cubic rubidium hexachloroplumbate(IV) [Fm-3m, no. 225] by r2SCAN+rVV10, from the elastic constants → longitudinal sound speed of a polycrystal 2.83 km/s, shear sound speed of a polycrystal 1.56 km/s, Debye temperature from the elastic constants 167 K
hexagonal CsCdAs [P6<sub>3</sub>/mmc, no. 194] by r2SCAN+rVV10, from the elastic constants → longitudinal sound speed of a polycrystal 3.26 km/s, shear sound speed of a polycrystal 1.91 km/s, Debye temperature from the elastic constants 191 K
hexagonal Gd<sub>2</sub>RhAl<sub>3</sub> [P6<sub>3</sub>/mmc, no. 194] by PBE, from the elastic constants → longitudinal sound speed of a polycrystal 4.86 km/s, shear sound speed of a polycrystal 2.84 km/s, Debye temperature from the elastic constants 346 K
trigonal RbAl<sub>2</sub>AsO<sub>6</sub> [P-31m, no. 162] by r2SCAN+rVV10, from the elastic constants → longitudinal sound speed of a polycrystal 5.97 km/s, shear sound speed of a polycrystal 3.27 km/s, Debye temperature from the elastic constants 345 K
cubic Cs<sub>2</sub>NaInF<sub>6</sub> [Fm-3m, no. 225] by r2SCAN, from the elastic constants → longitudinal sound speed of a polycrystal 3.77 km/s, shear sound speed of a polycrystal 2.11 km/s, Debye temperature from the elastic constants 269 K
cubic TiFeCoAl [F-43m, no. 216] by PBEsol, from the elastic constants → longitudinal sound speed of a polycrystal 7.65 km/s, shear sound speed of a polycrystal 4.52 km/s, Debye temperature from the elastic constants 655 K
orthorhombic sodium tetrahydroxoborate [Pba2, no. 32] by r2SCAN+rVV10, from the elastic constants → longitudinal sound speed of a polycrystal 5.23 km/s, shear sound speed of a polycrystal 2.68 km/s, Debye temperature from the elastic constants 442 K
orthorhombic CdPoO<sub>3</sub> [Pna2<sub>1</sub>, no. 33] by PBEsol, from the elastic constants → longitudinal sound speed of a polycrystal 3.98 km/s, shear sound speed of a polycrystal 1.95 km/s, Debye temperature from the elastic constants 266 K
rhombohedral Eu<sub>4</sub>Be<sub>3</sub>Ge<sub>3</sub>F<sub>2</sub> [R3m, no. 160] by r2SCAN, from the elastic constants → longitudinal sound speed of a polycrystal 4.61 km/s, shear sound speed of a polycrystal 2.87 km/s, Debye temperature from the elastic constants 351 K
cubic Cs<sub>2</sub>BiIO<sub>6</sub> [Fm-3m, no. 225] by r2SCAN+rVV10, from the elastic constants → longitudinal sound speed of a polycrystal 5.05 km/s, shear sound speed of a polycrystal 2.76 km/s, Debye temperature from the elastic constants 365 K
tetragonal hafnium(II) hydride by r2SCAN, from the elastic constants → longitudinal sound speed of a polycrystal 4.01 km/s, shear sound speed of a polycrystal 1.45 km/s, Debye temperature from the elastic constants 234 K
hexagonal Cs<sub>2</sub>KAs [P6<sub>3</sub>/mmc, no. 194] by r2SCAN+rVV10, from the elastic constants → longitudinal sound speed of a polycrystal 2.50 km/s, shear sound speed of a polycrystal 1.38 km/s, Debye temperature from the elastic constants 131 K
La3Y4Th4 [I4/mmm] by PBEsol, from the elastic constants → longitudinal sound speed of a polycrystal 3.06 km/s, shear sound speed of a polycrystal 1.79 km/s, Debye temperature from the elastic constants 185 K
Li5Lu2B2 [P-6m2] by PBE, from the elastic constants → longitudinal sound speed of a polycrystal 3.82 km/s, shear sound speed of a polycrystal 2.25 km/s, Debye temperature from the elastic constants 245 K
tetragonal KAg<sub>2</sub>VS<sub>4</sub> [I-42m, no. 121] by r2SCAN+rVV10, from the elastic constants → longitudinal sound speed of a polycrystal 3.85 km/s, shear sound speed of a polycrystal 1.73 km/s, Debye temperature from the elastic constants 200 K
monoclinic LuCuSe<sub>2</sub> [P2<sub>1</sub>/c, no. 14] by r2SCAN+rVV10, from the elastic constants → longitudinal sound speed of a polycrystal 3.98 km/s, shear sound speed of a polycrystal 2.17 km/s, Debye temperature from the elastic constants 264 K
SiNH [Iba2] by r2SCAN, from the elastic constants → longitudinal sound speed of a polycrystal 5.69 km/s, shear sound speed of a polycrystal 3.83 km/s, Debye temperature from the elastic constants 301 K
cubic ZrMnIr<sub>2</sub> [Fm-3m, no. 225] by PBEsol, from the elastic constants → longitudinal sound speed of a polycrystal 4.66 km/s, shear sound speed of a polycrystal 2.18 km/s, Debye temperature from the elastic constants 285 K
hexagonal Sc<sub>3</sub>B<sub>5</sub>C [P-62m, no. 189] by r2SCAN, from the elastic constants → longitudinal sound speed of a polycrystal 11.36 km/s, shear sound speed of a polycrystal 7.49 km/s, Debye temperature from the elastic constants 1143 K
trigonal EuTiNb<sub>2</sub>N<sub>4</sub> [P-3m1, no. 164] by r2SCAN, from the elastic constants → longitudinal sound speed of a polycrystal 7.62 km/s, shear sound speed of a polycrystal 4.44 km/s, Debye temperature from the elastic constants 651 K
tetragonal RhPtAg<sub>2</sub>Cd<sub>4</sub> [P4/mmm, no. 123] by r2SCAN, from the elastic constants → longitudinal sound speed of a polycrystal 3.76 km/s, shear sound speed of a polycrystal 1.65 km/s, Debye temperature from the elastic constants 211 K
cubic CsPaS<sub>3</sub> [Pm-3m, no. 221] by r2SCAN+rVV10, from the elastic constants → longitudinal sound speed of a polycrystal 4.77 km/s, shear sound speed of a polycrystal 2.65 km/s, Debye temperature from the elastic constants 278 K
hexagonal PaUV [P6<sub>3</sub>/mmc, no. 194] by PBE, from the elastic constants → longitudinal sound speed of a polycrystal 4.23 km/s, shear sound speed of a polycrystal 2.60 km/s, Debye temperature from the elastic constants 318 K
hexagonal Ni<sub>3</sub>InH [P6<sub>3</sub>/mmc, no. 194] by r2SCAN, from the elastic constants → longitudinal sound speed of a polycrystal 5.43 km/s, shear sound speed of a polycrystal 2.80 km/s, Debye temperature from the elastic constants 426 K
LuCo4P3 [P4/mmm] by PBE, from the elastic constants → longitudinal sound speed of a polycrystal 6.21 km/s, shear sound speed of a polycrystal 3.53 km/s, Debye temperature from the elastic constants 502 K
alpha-sodium aluminum dioxide [R-3m, no. 166] by r2SCAN, from the elastic constants → longitudinal sound speed of a polycrystal 8.99 km/s, shear sound speed of a polycrystal 5.44 km/s, Debye temperature from the elastic constants 842 K